| formula | symmetry | system | method | electron effective mass m* [m₀] |
|---|---|---|---|---|
| BiSbSe3 | Pmn21 | ultrathin sheet, 1-layer slab | LDA | 0.13 |
| CsRbLi2Cd2Te4 | C222 | - | MS-PBEl | 0.20 |